Computed values

Calculations on the reaction Hf-N-H* + SiH2I2 → Hf-N-SiH2I* + HI (next cycle's ligand exchange; following N-H* + HfCl4 → N-HfCl3* + HCl and then N-HfCl3* + NH3 → N-HfCl2(NH2)* + HCl and then N-HfCl2(NH2)* + NH3 → N-HfCl(NH2)2* + HCl and then N-HfCl(NH2)2* + NH3 → N-Hf(NH2)3* + HCl; the grafted Hf is bonded to one N and two NH2 of the surface) on NH2/NH-terminated β-Si3N4(0001) (6.0 NH2 nm⁻², 6.0 NH nm⁻²) (A = 1.50 nm² per surface cell) with HSE06-D3(BJ)//r²SCAN+rVV10 (remark: r2SCAN+rVV10 missed its lab check on barriers; a higher saddle may lie on the way) yield an activation barrier (from the adsorbed state) of 1.71 eV, a transition-state energy (relative to the separated reactants) of -0.50 eV, a reverse barrier (from the adsorbed products) of 2.07 eV and an overall barrier (largest rise from any state to a later one, desorption included) of 2.11 eV.
With r²SCAN+rVV10, we obtain for the reaction Si3H8(g) + H* → SiH3* + Si2H6(g) (exchange with a surface group; the molecule's Si atom gives one of its own H atoms to the leaving group, and takes the surface's) at a surface Si atom on Si(001)-(2×1):H with a single Ge atom directly beneath the reaction site (A = 2.36 nm² per surface cell) (remark: not checked against measurements; a higher saddle may lie on the way; a lower path may exist) an activation barrier (from the adsorbed state) of 1.90 eV, a transition-state energy (relative to the separated reactants) of 1.48 eV, a reverse barrier (from the adsorbed products) of 2.00 eV and an overall barrier (largest rise from any state to a later one, desorption included) of 1.90 eV.
With rev-vdW-DF2//r²SCAN+rVV10, we obtain for the reaction OctPO3H2 → C8H18O3P* + H* (by C-H scission; OctPO3H2 = octylphosphonic acid) on clean Cu(111) surface (A = 1.48 nm² per cell) (remark: r2SCAN+rVV10 missed its lab check on barriers; crowded by its periodic images) an activation barrier (from the adsorbed state) of 1.69 eV and a transition-state energy (relative to the separated reactants) of 0.26 eV.
Calculations on the ligand transfer F* + Hacac → acac* + HF, which hands acac to a top Zr atom (originally bonded to 5 F and 3 O) on fluorine-terminated m-ZrO2(-111) with a F surface density of 18.0 nm⁻² (surface area of 1.33 nm² per cell) with ωB97M-V//r²SCAN+rVV10 (remark: r2SCAN+rVV10 missed its lab check on barriers; the barrier may be largely the molecule's release from another site; the starting site has a lower form; the surface is metastable, as it has a lower form) yield an activation barrier (from the adsorbed state) of 0.98 eV and a transition-state energy (relative to the separated reactants) of -0.41 eV.
With r²SCAN+rVV10, we obtain for the reaction ZrCl4 → ZrCl3* + Cl* (dissociative adsorption) on bare m-HfO2(-111) (A = 1.31 nm² per surface cell) (remark: this method missed its lab check on barriers) an activation barrier (from the adsorbed state) of 0.46 eV, a transition-state energy (relative to the separated reactants) of -3.01 eV and a reverse barrier of 0.17 eV.
With ωB97M-V//r²SCAN+rVV10 with a CCSD(T) cluster correction, we obtain for the etch step (*O)3Si(OH) + HF(g) + MeOH(g) → (*O)3SiF + CH3OH(g) + H2O(g) (HF replacing OH, with MeOH as the proton's relay) on α-cristobalite SiO2(101) with 4.9 Q3 silanols per nm² (surface area of 1.63 nm² per cell) (remark: r2SCAN+rVV10 missed its lab check on barriers) an activation barrier (from the adsorbed state) of 1.04 eV, a transition-state energy (relative to the separated reactants) of -0.24 eV, a reverse barrier (from the adsorbed products) of 1.11 eV and an overall barrier (largest rise from any state to a later one, desorption included) of 1.04 eV.
Calculations on the reaction [C5H7O2]* + Ru(dmbd)(CO)3 → [C5H7O2]Ru(dmbd)(CO)2* + CO (Ru(dmbd)(CO)3 = tricarbonyl(2,3-dimethylbutadiene)ruthenium) at a full inhibitor layer of acetylacetone (enol) (bound by Hacac → C5H7O2* + ½ H2; 3.4 per nm²), less one molecule per cell, on clean TiN(100) (A = 1.78 nm² per cell) with optB88-vdW//r²SCAN+rVV10 (remark: not checked against measurements; from a constrained structure, not a true saddle; its electronic state is in doubt) yield an activation barrier (from the adsorbed state) of 2.77 eV.
With RPBE//r²SCAN+rVV10, we obtain for the etch step (*Si)(*SiH)2SiCl + HCl(g) → (*SiH)2SiCl2 + *SiH (HCl breaking the Si-Si back bond) on (110) surface of silicon with every outermost atom terminated by a single hydrogen atom (simulation cell of 1.25 nm²) (remark: r2SCAN+rVV10 missed its lab check on barriers) an activation barrier (from the adsorbed state) of 2.44 eV, a transition-state energy (relative to the separated reactants) of 2.44 eV and a reverse barrier of 2.54 eV.
With optB88-vdW//r²SCAN+rVV10, we obtain for the reaction C4H10O3P* + H2 → BuPO3H2 + H* at a full inhibitor layer of butylphosphonic acid (bound by BuPO3H2 + OH* → PC4H10O3* + H2O; 5.4 per nm²) on amorphous Al2O3 with 7.2 OH/nm² (A = 1.11 nm² per cell) (remark: r2SCAN+rVV10 missed its lab check on layers' densities and losses; a higher saddle may lie on the way; one patch of a glass that a learned potential made; the reference surface relaxed to a lower form; the slab has a lower form) an activation barrier (from the adsorbed state) of 1.92 eV and a transition-state energy (relative to the separated reactants) of 1.81 eV.
With RPBE//r²SCAN+rVV10, we obtain for the reaction MoO2Cl2 → MoO2Cl* + Cl* (dissociative adsorption) on clean InAs(110) (A = 1.57 nm² per surface cell) (remark: r2SCAN+rVV10 missed its lab check on barriers) an activation barrier (from the adsorbed state) of 0.18 eV, a transition-state energy (relative to the separated reactants) of 0.09 eV and a reverse barrier of 0.56 eV.
With rev-vdW-DF2//r²SCAN+rVV10, we obtain for the reaction SiMe3(NMe2) → C5H14NSi* + H* (by C-H scission; SiMe3(NMe2) = (dimethylamino)trimethylsilane) on pristine NiSi(010) in the Pnma setting, where b is the smallest lattice parameter (A = 1.13 nm² per cell) (remark: r2SCAN+rVV10 missed its lab check on barriers; the slab has a lower form) an activation barrier (from the adsorbed state) of 1.06 eV and a transition-state energy (relative to the separated reactants) of -0.23 eV.
With HSE06-D3(BJ)//r²SCAN+rVV10, we obtain for the reaction SiH3CH3(g) → SiH2CH3* + H* (dissociative adsorption; SiH2CH3 goes to the Ga atom and H to the Ge atom) at the two atoms of one dimer (bare Ge and bare Ga) on clean germanium (001) surface with a 2×1 reconstruction (A = 2.56 nm² per surface cell) (remark: r2SCAN+rVV10 missed its lab check on barriers; one fragment hasn't reached its own site) an activation barrier (from the adsorbed state) of 0.76 eV, a transition-state energy (relative to the separated reactants) of 0.18 eV and an overall barrier (largest rise from any state to a later one) of 0.76 eV.
Calculations on the reaction Si-CH3 + HF → Si-F + CH4 of one molecule with one Si-CH3 bond in non-crystalline SiC hydrogenated to 42 at.% H (cell formula Si40C44H60) (at the bond with the lowest TS energy found) with rev-vdW-DF2 on r²SCAN+rVV10 geometries (remark: barely checked against measurements; the glass is a bond-switching model; probably about 0.2 eV too low, to judge by coupled cluster on molecules) yield an activation barrier (from the molecule's lowest state beside the bond) of 1.50 eV.
Calculations on the reaction EtSH → SEt* + H* (by S-H scission; EtSH = ethanethiol) on bare Ru(0001) (1.01 nm² cell) with r²SCAN+rVV10 (remark: this method missed its lab check on barriers) yield an activation barrier (from the adsorbed state) of 0.18 eV and a transition-state energy (relative to the separated reactants) of -1.76 eV.
Calculations on the reaction Br* + H* → HBr(g) (recombinative desorption) at two neighbouring atoms of a step's edge (Si-Br and Si-H) on stepped 4H-SiC(000-1) surface with bilayer steps, H-terminated except at the reaction site (A = 2.62 nm² per surface cell) with ωB97M-V//r²SCAN+rVV10 (remark: r2SCAN+rVV10 missed its lab check on barriers; a spin crossing wasn't calculated; the saddle may be that of another motion) yield an activation barrier of 4.42 eV and a reverse barrier (from the adsorbed products) of 0.03 eV.
Calculations on the reaction NH2* + H* → NH3(g) (recombinative desorption) at two neighbouring top atoms (Ga-NH2 and Ga-H) on otherwise H-covered GaN(0001) surface at +3.0% biaxial in-plane strain (75% H coverage of the top-layer atoms, lateral cell area 1.11 nm²) with HSE06-D3(BJ)//r²SCAN+rVV10 (remark: r2SCAN+rVV10 missed its lab check on barriers) yield an activation barrier of 1.37 eV, a reverse barrier (from the adsorbed products) of 0.63 eV and an overall barrier (largest rise from any state to a later one, desorption included) of 2.57 eV.
Calculations on the reaction O-H* + Mo(PhEt)2 → O-Mo(PhEt)(PhEt·H)* (Mo(PhEt)2 = bis(ethylbenzene)molybdenum) on amorphous Ta2O5 with 4.7 OH/nm² (A = 1.27 nm² per cell) with optB88-vdW//r²SCAN+rVV10 (remark: r2SCAN+rVV10 missed its lab check on barriers; a lower path may exist; crowded by its periodic images; one patch of a glass that a learned potential made; the slab has a lower form) yield an activation barrier (from the adsorbed state) of 1.15 eV and a transition-state energy (relative to the separated reactants) of -0.44 eV.
Calculations on the ligand transfer F* + SiCl2(CH3)2 → Cl* + SiFCl(CH3)2, which hands Cl to a top Al atom (originally bonded to 4 F and 2 O) on amorphous AlOF (surface area of 1.39 nm² per cell) with HSE06-D3(BJ)//r²SCAN+rVV10 (remark: r2SCAN+rVV10 missed its lab check on barriers; a higher saddle may lie on the way; one site of one small amorphous model; the barrier may be largely the molecule's release from another site; the starting site has a lower form) yield an activation barrier (from the adsorbed state) of 1.32 eV, a transition-state energy (relative to the separated reactants) of 0.42 eV, a reverse barrier (from the adsorbed products) of 1.77 eV and an overall barrier (largest rise from any state to a later one, desorption included) of 1.32 eV.
Calculations on the ligand transfer F* + BCl3 → Cl* + BFCl2, which hands Cl to a top Hf atom (originally bonded to 6 F) on (100) surface of HfF4 (surface area of 1.52 nm² per cell) with HSE06-D3(BJ)//r²SCAN+rVV10 (remark: r2SCAN+rVV10 missed its lab check on barriers) yield an activation barrier (from the adsorbed state) of 0.27 eV, a transition-state energy (relative to the separated reactants) of -0.24 eV, a reverse barrier (from the adsorbed products) of 0.32 eV and an overall barrier (largest rise from any state to a later one, desorption included) of 0.27 eV.
With HSE06-D3(BJ)//r²SCAN+rVV10, we obtain for the reaction O-H* + HfCl4 → O-HfCl3* + HCl on amorphous InGaZnO4 with 6.9 OH per nm² (1.16 nm² cell) (remark: r2SCAN+rVV10 missed its lab check on barriers; includes a rearrangement of the surface; one patch of a glass that a learned potential made; the adsorbed molecule has a nearly broken bond; the slab has a lower form) an activation barrier (from the adsorbed state) of 1.54 eV.
Calculations on the ligand transfer F* + Hacac → acac* + HF, which hands acac to a top In atom (originally bonded to 6 F) on (01-12) surface of InF3 (surface area of 1.17 nm² per cell) with HSE06-D3(BJ)//r²SCAN+rVV10 (remark: r2SCAN+rVV10 missed its lab check on barriers; the barrier may be largely the molecule's release from another site) yield an activation barrier (from the adsorbed state) of 0.58 eV, a transition-state energy (relative to the separated reactants) of -0.43 eV and a reverse barrier (from the adsorbed products) of 0.25 eV.
Calculations on the reaction Br* + H* → HBr(g) (recombinative desorption) at neighbouring atoms of two dimers in one row (Ge-Br and Ge-H) on Ge(001)-(2×1), bare except at the reaction site (A = 2.56 nm² per surface cell) with rev-vdW-DF2//r²SCAN+rVV10 (remark: r2SCAN+rVV10 missed its lab check on barriers; no saddle was found) yield an activation barrier of 1.64 eV.
With r²SCAN+rVV10, we obtain for the etch step *TiF2 + *F → TiF3(g) (the Ti is an adatom, and takes F from the terrace) on F-covered Ti(0001) (3.4 F atoms per nm² on the terrace) (surface area of 1.19 nm² per cell) (remark: not checked against measurements; a higher saddle may lie on the way; r2SCAN+rVV10's magnetism here may be an artefact; the saddle may be that of another motion) an activation barrier of 0.63 eV and a reverse barrier (from an intermediate) of 0.61 eV.
Calculations on the reaction PH3(g) + H* → PH2* + H2(g) (exchange with a surface group; the molecule's H atom bonds to the surface group's H atom, and the rest of the molecule stays on the surface) at a surface P atom on H-covered 2×2 In0.5Ga0.5P(001) surface (1.28 nm² periodic cell with one H atom on every dimer) with ωB97M-V//r²SCAN+rVV10 (remark: not checked against measurements; one random arrangement of the alloy) yield an activation barrier (from the adsorbed state) of 2.42 eV, a transition-state energy (relative to the separated reactants) of 2.00 eV, a reverse barrier (from the adsorbed products) of 1.35 eV and an overall barrier (largest rise from any state to a later one, desorption included) of 2.42 eV.